{"compound": "Tl2SnCl6", "space_group": "I4/mmm, tetragonal", "method": "PBEsol", "electron effective mass [electron masses]": 0.42}